Calculated properties

Compound & Symmetry & Method & Theoretical direct gap E$_g$,dir [eV] \\
\hline
SbAl$_5$PAs$_5$ & Cm & r²SCAN & 0.997 \\